We ran HSE06 on Ti6AgIn (Pm-3, No. 200) and found that its G_VRH is 77.79 GPa, its Hill-averaged Young's modulus is 193.4 GPa, its C11 is 244.7 GPa, its C12 is 65.75 GPa, its C44 is 70.84 GPa and its max. Γ phonon freq. (computed cell) is 341.4 1/cm.

We ran PET-OMat-S (machine-learned potential) on Cu4SnAs10 (R3m) and found that its G_VRH is 24.32 GPa, its Hill-averaged Young's modulus is 55.51 GPa, its C11 is 63.53 GPa, its C12 is 10.62 GPa, its C13 is 2.00 GPa and its C33 is 75.89 GPa.

When LuSc3O6 (R-3, No. 148) is calculated with PBEsol, the G_VRH is 80.64 GPa, the Hill-averaged Young's modulus is 204.6 GPa, the C11 is 317.0 GPa, the C12 is 121.2 GPa and the C13 is 73.26 GPa.

When FrKCl2 (R-3m, No. 166) is calculated with PBEsol, the G_VRH is 7.60 GPa, the Hill-averaged Young's modulus is 19.61 GPa, the C11 is 23.98 GPa, the C12 is 8.91 GPa and the C13 is 12.79 GPa.

We ran PBEsol on Ca3Mg2Cu2As4 (P-3m1, No. 164) and found that its G_VRH is 43.59 GPa, its Hill-averaged Young's modulus is 106.0 GPa, its C11 is 141.6 GPa, its C12 is 44.03 GPa and its C13 is 30.09 GPa.

We ran SevenNet-0 (machine-learned potential) on ordered Sn0.5Ge0.5S0.5Te0.5 (Cm, No. 8) (remark: doubtful: it relaxed to a cell whose proportions differ from the given one's by over 8%) and found that its G_VRH is 10.64 GPa, its Hill-averaged Young's modulus is 27.84 GPa, its Poisson's ratio (Hill) is 0.308, its v_L (polycrystal) is 2.757 km s⁻¹, its transverse wave speed c_T in a polycrystalline solid is 1.451 km s⁻¹ and its Debye characteristic temperature from elastic data is 157.5 K.

We ran PET-OMAD-S+D3(BJ) (machine-learned potential) on Hf2ZrSSe5 (Cm) and found that its G_VRH is 32.40 GPa, its Hill-averaged Young's modulus is 77.95 GPa, its max. Γ phonon freq. (computed cell) is 298.9 1/cm, its energy of mixing ΔE_mix (reference states: Zr3SSe5 and Hf3SSe5, both in space group P31m) is 0.668 meV atom⁻¹ and its Poisson's ratio (Hill) is 0.203.

We ran PET-OMat-S (machine-learned potential) on Mg3ZrCu4 (Im-3m, No. 229) and found that its G_VRH is 25.47 GPa, its Hill-averaged Young's modulus is 68.80 GPa, its C11 is 96.34 GPa, its C12 is 67.15 GPa, its C44 is 36.97 GPa and its Poisson's ratio (Hill) is 0.351.

We ran MACE-MPA-0 (machine-learned potential) on BaTaNbO6 (Cm, No. 8) and found that its G_VRH is 39.38 GPa, its Hill-averaged Young's modulus is 101.7 GPa, its Poisson's ratio (Hill) is 0.291, its v_L (polycrystal) is 4.820 km s⁻¹, its transverse wave speed c_T in a polycrystalline solid is 2.617 km s⁻¹ and its Debye characteristic temperature from elastic data is 343.0 K.

We ran MACE-MPA-0 (machine-learned potential) on NaAlSe2 (C2, No. 5) and found that its G_VRH is 3.31 GPa, its Hill-averaged Young's modulus is 9.12 GPa, its Poisson's ratio (Hill) is 0.377, its v_L (polycrystal) is 2.675 km s⁻¹, its transverse wave speed c_T in a polycrystalline solid is 1.188 km s⁻¹ and its Debye characteristic temperature from elastic data is 120.0 K.

We ran PET-OMAD-S (machine-learned potential) on Sc6Ga2O (Fm-3m) and found that its G_VRH is 48.63 GPa, its Hill-averaged Young's modulus is 121.7 GPa, its C11 is 136.0 GPa, its C12 is 54.25 GPa, its C44 is 54.61 GPa and its Poisson's ratio (Hill) is 0.251.

We ran PET-OMAD-S (machine-learned potential) on Mg2SnGeP4 (I-4) and found that its G_VRH is 26.71 GPa, its Hill-averaged Young's modulus is 70.13 GPa, its C11 is 87.91 GPa, its C12 is 50.42 GPa, its C13 is 51.23 GPa and its C33 is 80.59 GPa.

We ran MACE-MPA-0 (machine-learned potential) on SrZnO2 (P3121, No. 152) and found that its G_VRH is 29.27 GPa, its Hill-averaged Young's modulus is 79.05 GPa, its C11 is 132.2 GPa, its C12 is 79.48 GPa, its C13 is 63.45 GPa and its C33 is 118.3 GPa.

We ran PET-OMAD-S (machine-learned potential) on ordered Ta0.75Nb0.25W (Pmm2, No. 25) and found that its G_VRH is 90.12 GPa, its Hill-averaged Young's modulus is 239.7 GPa, its Poisson's ratio (Hill) is 0.330, its v_L (polycrystal) is 4.590 km s⁻¹, its transverse wave speed c_T in a polycrystalline solid is 2.312 km s⁻¹ and its Debye characteristic temperature from elastic data is 300.9 K.

We ran r²SCAN on LiRuCl6 (P-1, No. 2) and found that its G_VRH is 11.65 GPa, its Hill-averaged Young's modulus is 29.06 GPa, its largest local magnetic moment (spin contribution) is 1.817 μB, its Poisson's ratio (Hill) is 0.247, its v_L (polycrystal) is 3.418 km s⁻¹ and its transverse wave speed c_T in a polycrystalline solid is 1.981 km s⁻¹.

When MgV2Cl6 (C2/m, No. 12) is calculated with PET-OMat-S+D3(BJ) (machine-learned potential) (remark: not the ground state), the G_VRH is 16.20 GPa, the Hill-averaged Young's modulus is 40.48 GPa and the Poisson's ratio (Hill) is 0.250.

When HfWTi2C4 (R3m, No. 160) is calculated with PET-OMAD-S (machine-learned potential), the G_VRH is 171.7 GPa, the Hill-averaged Young's modulus is 423.2 GPa, the C11 is 485.4 GPa, the C12 is 137.8 GPa, the C13 is 168.7 GPa and the C33 is 451.3 GPa.

We ran MACE-MPA-0 (machine-learned potential) on Ca3Al4Ga2 (P-62m, No. 189) and found that its G_VRH is 29.34 GPa, its Hill-averaged Young's modulus is 73.10 GPa, its C11 is 80.28 GPa, its C12 is 24.55 GPa, its C13 is 35.23 GPa and its C33 is 82.42 GPa.

When Ba2SrHf3O9 (P-3m1, No. 164) is calculated with MACE-MPA-0 (machine-learned potential), the G_VRH is 97.21 GPa, the Hill-averaged Young's modulus is 242.8 GPa, the Poisson's ratio (Hill) is 0.249, the v_L (polycrystal) is 6.077 km s⁻¹, the transverse wave speed c_T in a polycrystalline solid is 3.514 km s⁻¹ and the Debye characteristic temperature from elastic data is 474.6 K.

We ran PET-MAD-S 1.6 (machine-learned potential) on BaPt2Zn3 (P6/mmm) and found that its G_VRH is 40.81 GPa, its Hill-averaged Young's modulus is 106.4 GPa, its C11 is 120.5 GPa, its C12 is 50.86 GPa, its C13 is 85.45 GPa and its C33 is 174.4 GPa.

When KSeO2Br (P21/m) is calculated with r²SCAN, the G_VRH is 3.72 GPa, the Hill-averaged Young's modulus is 10.17 GPa, the Poisson's ratio (Hill) is 0.366, the v_L (polycrystal) is 2.367 km s⁻¹ and the transverse wave speed c_T in a polycrystalline solid is 1.087 km s⁻¹.

When CdPdAu6 (I4/mmm, No. 139) is calculated with PET-OMat-S (machine-learned potential), the G_VRH is 16.86 GPa, the Hill-averaged Young's modulus is 48.43 GPa, the C11 is 141.7 GPa, the C12 is 120.8 GPa, the C13 is 118.9 GPa and the C33 is 136.9 GPa.

When ZrNbRuC (P63mc) is calculated with MACE-MPA-0 (machine-learned potential), the G_VRH is 56.79 GPa, the Hill-averaged Young's modulus is 155.2 GPa, the C11 is 298.9 GPa, the C12 is 130.7 GPa, the C13 is 144.2 GPa and the C33 is 311.6 GPa.

We ran PBEsol on CoPS (Pmn21, No. 31) and found that its G_VRH is 125.3 GPa, its Hill-averaged Young's modulus is 303.5 GPa, its Poisson's ratio (Hill) is 0.211, its v_L (polycrystal) is 8.129 km s⁻¹, its transverse wave speed c_T in a polycrystalline solid is 4.920 km s⁻¹ and its Debye characteristic temperature from elastic data is 687.8 K.

When In2C3N6 (R32) is calculated with PET-MAD-S 1.6 (machine-learned potential), the G_VRH is 23.46 GPa, the Hill-averaged Young's modulus is 64.14 GPa, the C11 is 82.43 GPa, the C12 is 44.84 GPa, the C13 is 85.62 GPa and the C33 is 301.8 GPa.

We ran PBEsol on Ti2NbAl3 (Cmmm) and found that its G_VRH is 69.67 GPa, its Hill-averaged Young's modulus is 177.8 GPa, its Poisson's ratio (Hill) is 0.276, its v_L (polycrystal) is 6.931 km s⁻¹, its transverse wave speed c_T in a polycrystalline solid is 3.857 km s⁻¹ and its Debye characteristic temperature from elastic data is 508.2 K.

When Ti3VCN3 (Pmm2) is calculated with SevenNet-l3i5 (machine-learned potential), the G_VRH is 134.8 GPa, the Hill-averaged Young's modulus is 347.7 GPa, the Poisson's ratio (Hill) is 0.290, the v_L (polycrystal) is 9.176 km s⁻¹, the transverse wave speed c_T in a polycrystalline solid is 4.990 km s⁻¹ and the Debye characteristic temperature from elastic data is 781.6 K.

We ran PBEsol on CaMgCd2O4 (Cmmm, No. 65) and found that its G_VRH is 66.62 GPa, its Hill-averaged Young's modulus is 172.2 GPa, its max. Γ phonon freq. (computed cell) is 500.6 1/cm, its energy of mixing ΔE_mix (reference states: CaMg3O4 and CaCd3O4, both in space group Cmmm) is 23.75 meV atom⁻¹, its Poisson's ratio (Hill) is 0.293 and its v_L (polycrystal) is 6.177 km s⁻¹.

When Mn2RuSi (Pmmm, No. 47) is calculated with PET-OMat-S (machine-learned potential), the G_VRH is 130.1 GPa, the Hill-averaged Young's modulus is 315.8 GPa, the Poisson's ratio (Hill) is 0.213, the v_L (polycrystal) is 6.602 km s⁻¹, the transverse wave speed c_T in a polycrystalline solid is 3.985 km s⁻¹ and the Debye characteristic temperature from elastic data is 571.2 K.

When Mg2ZnCu2O5 (Imm2) is calculated with MACE-MPA-0 (machine-learned potential), the G_VRH is 27.05 GPa, the Hill-averaged Young's modulus is 75.26 GPa, the Poisson's ratio (Hill) is 0.391, the v_L (polycrystal) is 5.876 km s⁻¹, the transverse wave speed c_T in a polycrystalline solid is 2.485 km s⁻¹ and the Debye characteristic temperature from elastic data is 363.7 K.

We ran vdW-DF3-opt2 on ordered MgTe0.75S0.25 (P-43m, No. 215) and found that its G_VRH is 13.60 GPa, its Hill-averaged Young's modulus is 36.66 GPa, its max. Γ phonon freq. (computed cell) is 295.6 1/cm, its energy of mixing ΔE_mix (reference states: MgTe and MgS, both in space group F-43m) is 32.23 meV atom⁻¹, its Poisson's ratio (Hill) is 0.347 and its v_L (polycrystal) is 4.094 km s⁻¹.

When NbRu5Al4 (P4/mmm, No. 123) is calculated with PET-OMat-S (machine-learned potential), the G_VRH is 99.88 GPa, the Hill-averaged Young's modulus is 256.9 GPa, the C11 is 318.2 GPa, the C12 is 142.8 GPa, the C13 is 137.3 GPa and the C33 is 328.8 GPa.